Calculated properties

formula, symmetry, system, measured, functional, result
ZrTi2O, "Cmmm, no. 65", spin-orbit: if heavy, -, isotropic Eliashberg theory in r²SCAN, T_c (isotropic Migdal–Eliashberg) 0.0 K
Na3NbO4 (sodium orthoniobate), "C2/m, no. 12", -, -, DFT-HSE06, theoretical E_g^dir 5.67 eV
Pb2Re2O9, "I-4, no. 82", -, -, DFT-r2SCAN, atomic volume 19.9 Å3/atom
spinel ZnSc2O4, -, -, -, DD-r²SCANH with spin-orbit coupling, difference between the lowest direct and fundamental band gaps (E_dir − E_g) in DD-r2SCANH 0.00 eV
cinnabar-type mercury selenide, -, -, HgSe (F-43m): formation enthalpy = -10.4 kcal/mol (298 K), r²SCAN+rVV10, formation energy per atom -0.25 eV/atom
Sc4Zr2Tc3Al3, "P-3m1, no. 164", (10-13) surface plane, -, DFT-r2SCAN, vacuum work function 3.63 eV
normal spinel Mg2SnO4, Fd-3m, temperature: 300, -, Boltzmann equation in r²SCAN, orientationally averaged κ_lat at 300 K from r2SCAN 28.2 W m-1 K-1; minimum over directions of the lattice thermal conductivity κ_l at 300 K from r2SCAN Boltzmann transport 28.17 W m-1 K-1; ratio of maximum to minimum directional lattice thermal conductivity at 300 K from the Boltzmann transport equation with the r2SCAN functional 1.00; average phonon linewidth-to-frequency ratio at 300 K from the Boltzmann transport equation with r2SCAN 1.10 %; fractional contribution of intermode tunnelling to κ_ph at T = 300 K from the phonon Boltzmann equation in r2SCAN 4.00 %
NdCd3P3, "P63/mmc, no. 194", -, -, DFT-r2SCAN, atomic volume 23.9 Å3/atom
LaAcAl2O6, "Fm-3m, no. 225", -, -, DFT-HSE06, atomic volume 11.1 Å3/atom
Mg2In, "P-62m, no. 189", spin-orbit: if heavy, -, DFT-r2SCAN, "minimum over directions of the phonon-limited resistivity ρ at 300 K (r2SCAN, with SOC correction if any) 9.63 μΩ cm; resistivity anisotropy ρ_max/ρ_min (r2SCAN, with any spin-orbit correction) 1.65; phonon-limited resistivity at 77 K from the Ziman formula (r2SCAN, including any spin-orbit correction) 2.55 μΩ cm; (1/ρ)(dρ/dT) of the phonon-limited resistivity at 300 K in r2SCAN with any SOC correction 0.351 % per K; electron mean free time in the Drude model at 300 K 9.8 fs; plasma energy ħω_p (r2SCAN) 6.18 eV"
GaAlF6, R32, -, -, DFT-r2SCAN, shear modulus G 59 GPa; elastic modulus 124 GPa
Cu2ZnTiS4, "I-4, no. 82", "temperature: 600, bands: hse06, doping: 21", -, "Boltzmann transport with scattering in proportion to the density of states (r²SCAN's bands fitted to HSE06's, with spin-orbit coupling)", "S (n-type, 10²¹ cm⁻³, 600 K, 1/τ ∝ DOS) -8 uV/K; Seebeck coefficient at 600 K and a hole concentration of 10²¹ cm⁻³ with a scattering rate proportional to the density of states 128 uV/K"
Hf6Te2S, "P-3m1, no. 164", -, -, anisotropic Eliashberg theory in r²SCAN, superconducting transition temperature from anisotropic Eliashberg theory with the r2SCAN functional 0.0 K
LaInBiSb, "P21/m, no. 11", (11-2) surface plane, -, r²SCAN+rVV10, vacuum work function 3.94 eV
TaSi2P4, "P-3m1, no. 164", -, -, r²SCAN+D4, atomic volume 19.2 Å3/atom
Y2Ti3O9, "P212121, no. 19", -, -, DFT-r2SCAN, total magnetic moment per atom 0.00 Bohr magnetons per atom
PrAuAl, "Pnma, no. 62", -, -, DFT-r2SCAN, formation energy per atom -0.80 eV/atom
ScRuNOF6, "Aea2, no. 41", -, -, BSE on r²SCAN, O K-edge linear dichroism 10.81 Mb; redshift of the first oxygen K-edge peak from the conduction band onset by the Bethe-Salpeter equation 3.4 eV
1T-tantalum disulfide, "P-3m1, no. 164", -, "density = 7.16 g/cm³ (1s, x-ray)", vdW-DF3-opt2, D_calc 7.15 g/cm3; decomposition energy (negative if stable) 20 meV per atom; DOS(E_F) 0.50 per eV per atom
LiCu2TaTe4, "P-42m, no. 111", temperature: 300, -, "derived from AMSET without the carriers' screening of phonons (r²SCAN's bands fitted to HSE06's, with spin-orbit coupling), and from the phonons' Boltzmann equation (r²SCAN+rVV10)", peak p-type ZT at 600 K with the lattice thermal conductivity scaled from 300 K 0.38
GeSb2Te, "R3m, no. 160", -, -, r²SCAN+rVV10, D_calc 6.19 g/cm3; decomposition energy (negative if stable) 39 meV per atom; cohesive energy (E_coh) 3.05 eV/atom
Ag4SbPS6, "Cm, no. 8", -, -, DFT-r2SCAN, formation energy per atom -0.23 eV/atom
CdSn3GeTe2Se3, P3m1, -, -, "r²SCANh, of the electrons alone, at long wavelengths", n_max − n_min 0.618; refractive index n 4.081
Zr4Mo, "I4/m, no. 87", -, -, DFT-PBEsol, shear modulus G 39 GPa; elastic modulus 104 GPa